DFT results

* AlH(Me-amd) adsorbed on Al/Cu-terminated η2-CuAl(001) (axes b < c < a), Me-amd: N,N'-dimethylacetamidinate: rev-vdW-DF2 shortest adsorbate-to-substrate Al–Cu bond distance 2.41 Å, shortest aluminum-aluminum bond from adsorbate to surface 2.88 Å, shortest adsorbate-to-substrate N–Al bond distance 1.98 Å, shortest adsorbate-to-substrate C–Al bond distance 2.08 Å, r(Al–N) within the adsorbate 1.96 Å, r$_{max}$(C–N), adsorbate-internal bonds 1.55 Å
* bixbyite In2O3 [Ia-3], Ru on In's site, on the In site with 6 O neighbours at a mean 2.18 Å, net spin 3 μB at charge +2 and 2 μB at charge +1: DD-r2SCAN + one-dimensional multiphonon theory with HSE06 coupling (remark: other routes probably dominate; depends on where the coupling is taken; such values missed their lab check badly, and real capture can be far faster) direct MPE electron capture cross section at 300 K (initial charge +2) 1.8e-17 cm²